First-principles data

monoclinic titanium ruthenium platinum silicide Ti4RuPtSi4 (space group C2/m) | LDA (remark: doubtful: it includes the strain energy of another functional's geometry) | enthalpy of formation -0.8 eV atom⁻¹
orthorhombic Ni2CoIn3 intermetallic (space group Cmmm) | PBEsol | enthalpy of formation -0.1 eV atom⁻¹
ZrTiSe2Te2 (space group P2/m) | r2SCAN+D3(BJ) | enthalpy of formation -1.2 eV atom⁻¹
BaAgO2 (space group Cmcm) | PBEsol | enthalpy of formation -1.3 eV atom⁻¹